First-principles data

the decomposition of chemisorbed or physisorbed CH₃CH(CH₂)CH₃ to surface-bound CH₃C(CH₂)CH₃ and H on Al/Rh-terminated RhAl(110) was studied in optB88-vdW//rev-vdW-DF2 (remark: the same calculation in rev-vdW-DF2 missed its lab check), where its activation barrier relative to the adsorbed reactant equals 0.54 eV.
Within r2SCAN+rVV10//rev-vdW-DF2, the reaction Ta(CH3O)(NH3)* → Ta(CH3OH)(NH2)* on N-terminated ε-TaN(10-11) (remark: the same calculation in rev-vdW-DF2 missed its lab check) is found to have an activation barrier relative to the adsorbed reactant of 1.17 eV.
IrO(CH₂CHCH₂)* → Ir(CH₂CHCH₂)* + O* on Ir(111) was studied in RPBE//rev-vdW-DF2, where its activation barrier relative to the adsorbed reactant equals 0.33 eV.
Within rev-vdW-DF2, NH₂N* → NH₂* + N* on W(110) (remark: this method missed its lab check) is found to have an activation barrier relative to the adsorbed reactant of 0.45 eV.
Within RPBE//rev-vdW-DF2, bond cleavage in MoO(NH₂)Cl₄* yielding MoO(NH)Cl₄* and H* on the Mo/N-terminated (001) facet of β-phase Mo₂N is found to have an activation barrier relative to the adsorbed reactant of 1.31 eV.
the reaction AlClI2* → AlClI* + I* on Al-terminated θ-CuAl2(001) was studied in RPBE//rev-vdW-DF2, where its activation barrier relative to the adsorbed reactant equals 0.20 eV and its ETS − E(gas-phase reactant) equals -1.09 eV.
H abstraction from Mo(acac)3* by the Mo(110) surface to form Mo(CH₃C(O)CC(CH₃)O)(acac)2* and H* (acac: acetylacetonate) was studied in r2SCAN+rVV10//rev-vdW-DF2 (remark: the same calculation in rev-vdW-DF2 missed its lab check), where its activation barrier relative to the adsorbed reactant equals 0.88 eV and its ETS − E(gas-phase reactant) equals -6.41 eV.
Within optB88-vdW//rev-vdW-DF2, the reaction AlH(dmap)* → AlH* + dmap* on Cu(111) (dmap: 1-dimethylamino-2-propoxide) (remark: the same calculation in rev-vdW-DF2 missed its lab check; the saddle has no imaginary mode on a rigid slab; DFT didn't follow the whole path) is found to have an activation barrier relative to the adsorbed reactant of 1.69 eV.
SiCl₄* → SiCl₃* + Cl* on Ru(0001) was studied in r2SCAN+rVV10//rev-vdW-DF2 (remark: the same calculation in rev-vdW-DF2 missed its lab check), where its activation barrier relative to the adsorbed reactant equals 0.52 eV and its ETS − E(gas-phase reactant) equals -0.34 eV.
the reaction SiClI* → SiCl* + I* on Ni/Si-terminated NiSi(111) was studied in r2SCAN+rVV10//rev-vdW-DF2 (remark: the same calculation in rev-vdW-DF2 missed its lab check; the surface itself rearranges; a bond is so stretched that an adsorbate may be little more than its pieces; the saddle has no imaginary mode on a rigid slab; the barrier may be too low, as DFT didn't follow the whole path), where its activation barrier relative to the adsorbed reactant equals 0.01 eV.
the reaction Ti(N(CH3)2)2Cp(NH)* → Ti(N(CH3)2)2(Cp)* + NH* on N/Ti-terminated TiN(100) was studied in optB88-vdW//rev-vdW-DF2 (remark: the same calculation in rev-vdW-DF2 missed its lab check; only an estimate, as no saddle converged), where its activation barrier relative to the adsorbed reactant equals 1.75 eV.
Within r2SCAN+rVV10//rev-vdW-DF2, the reaction Ni(dmap)2* → Ni(CH3N(CH3)CH2C(CH3)O)(dmap)* + H* on Ni-terminated δ-Ni2Si(100) (axes b < a < c) (dmap: 1-dimethylamino-2-propoxide) (remark: the same calculation in rev-vdW-DF2 missed its lab check; the barrier may be too low, as DFT didn't follow the whole path) is found to have an activation barrier relative to the adsorbed reactant of 1.13 eV and an ETS − E(gas-phase reactant) of -1.91 eV.
Within optB88-vdW//rev-vdW-DF2, the reaction Al(Cp)* → Al* + (Cp)* on Al/Sc-terminated Al3Sc(111) (remark: the same calculation in rev-vdW-DF2 missed its lab check) is found to have an activation barrier relative to the adsorbed reactant of 0.31 eV and an ETS − E(gas-phase reactant) of -1.35 eV.
the reaction SiH2F2* → SiHF2* + H* on Si-terminated NbSi2(10-12) was studied in RPBE//rev-vdW-DF2, where its activation barrier relative to the adsorbed reactant equals 0.08 eV and its ETS − E(gas-phase reactant) equals -0.08 eV.
Within optB88-vdW//rev-vdW-DF2, the reaction SiBr2Cl* → SiBrCl* + Br* on Si-terminated ZrSi2(021) (axes c < a < b) (remark: the same calculation in rev-vdW-DF2 missed its lab check) is found to have an activation barrier relative to the adsorbed reactant of 0.17 eV.
decomposition of surface-bound C₂H₅ to C₂H₄* and H* on Ru/Si-terminated CsCl-type RuSi (110) was studied in RPBE//rev-vdW-DF2, where its activation barrier relative to the adsorbed reactant equals 1.06 eV.
Within RPBE//rev-vdW-DF2, Ta(CH₃)₃Cl₂* → Ta(CH₂)(CH₃)₂Cl₂* + H* on the Si-terminated TaSi₂(101̄2) surface (remark: the barrier may be too low, as DFT didn't follow the whole path; the reactant is unbound in this method, so this means little) is found to have an activation barrier relative to the adsorbed reactant of 0.55 eV.
the splitting of surface-bound NH into adsorbed hydrogen and nitrogen atoms on Si-terminated tetragonal MoSi₂(112) was studied in RPBE//rev-vdW-DF2, where its activation barrier relative to the adsorbed reactant equals 1.28 eV.
Within rev-vdW-DF2, the reaction CO* → C* + O* on Si-terminated C54-TiSi2(111) (remark: this method missed its lab check; the surface itself rearranges; a much lower path may exist; only an estimate, as no saddle converged) is found to have an activation barrier relative to the adsorbed reactant of 1.01 eV and an ETS − E(gas-phase reactant) of -0.32 eV.
Within RPBE//rev-vdW-DF2, the elementary step CHCCHCCH* → CHCCH* + CHC* on Si-terminated PtSi(011) (b < a < c setting) (remark: a much lower path may exist) is found to have an activation barrier relative to the adsorbed reactant of 2.09 eV.
BHCl₂* → BCl₂* + H* on Ni(111) was studied in RPBE//rev-vdW-DF2, where its activation barrier relative to the adsorbed reactant equals 0.20 eV and its ETS − E(gas-phase reactant) equals -0.24 eV.
the reaction SiFN(CH3)2* → N(CH3)2* + SiF* on Si-terminated CoSi2(111) was studied in r2SCAN+rVV10//rev-vdW-DF2 (remark: the same calculation in rev-vdW-DF2 missed its lab check), where its activation barrier relative to the adsorbed reactant equals 0.43 eV.
Within optB88-vdW//rev-vdW-DF2, CH₃I* → CH₃* + I* on the Al-terminated Al₃Ta(110) surface (remark: the same calculation in rev-vdW-DF2 missed its lab check) is found to have an activation barrier relative to the adsorbed reactant of 0.50 eV and an ETS − E(gas-phase reactant) of 0.00 eV.
Within r2SCAN+rVV10//rev-vdW-DF2, dissociation of adsorbed cyclo[CH(O)CH₂CH₂CHCHCH] into cyclo[CH(O)CH₂CHCHCHCH]* and H* on Rh(111) (remark: the same calculation in rev-vdW-DF2 missed its lab check; the slab's lower magnetic state isn't used) is found to have an activation barrier relative to the adsorbed reactant of 0.47 eV.
the reaction IrH(PF3)3* → Ir(PF3)3* + H* on Si-terminated IrSi(011) (axes b < a < c) was studied in optB88-vdW//rev-vdW-DF2 (remark: the same calculation in rev-vdW-DF2 missed its lab check), where its activation barrier relative to the adsorbed reactant equals 0.02 eV.
CH₃CH₂CH₂C* → CH₃CH₂CHC* + H* on the Al-terminated RuAl(100) surface was studied in r2SCAN+rVV10//rev-vdW-DF2 (remark: the same calculation in rev-vdW-DF2 missed its lab check), where its activation barrier relative to the adsorbed reactant equals 0.62 eV.
the decomposition of chemisorbed or physisorbed CHNH₂ to surface-bound CHNH and H on Al/Co-terminated CoAl(110) was studied in RPBE//rev-vdW-DF2, where its activation barrier relative to the adsorbed reactant equals 0.84 eV.
Within RPBE//rev-vdW-DF2, CHOH* → HCO* + H* on Co(0001) is found to have an activation barrier relative to the adsorbed reactant of 0.72 eV.
the reaction iPr-amd* → CH3CH(CH2)NC(CH3)NCH(CH3)CH3* + H* on Al/Ni-terminated NiAl(110) (iPr-amd: N,N'-diisopropylacetamidinate) was studied in RPBE//rev-vdW-DF2, where its activation barrier relative to the adsorbed reactant equals 1.38 eV.
Within RPBE//rev-vdW-DF2, the reaction HCN* → CN* + H* on Hf/N-terminated HfN(100) (remark: the program warned about an electronic state) is found to have an activation barrier relative to the adsorbed reactant of 0.86 eV.
the decomposition of chemisorbed or physisorbed CH₃N to surface-bound CH₂N and H on Al/Ir-terminated IrAl(110) was studied in rev-vdW-DF2 (remark: this method missed its lab check), where its activation barrier relative to the adsorbed reactant equals 0.82 eV.
the reaction Al(CH3CH(CH3)O)(N(CH3)2)2* → Al(N(CH3)2)2* + CH3CH(CH3)O* on Al-terminated γ-TiAl(110) was studied in r2SCAN+rVV10//rev-vdW-DF2 (remark: the same calculation in rev-vdW-DF2 missed its lab check; the slab's lower magnetic state isn't used), where its activation barrier relative to the adsorbed reactant equals 0.87 eV and its ETS − E(gas-phase reactant) equals -2.49 eV.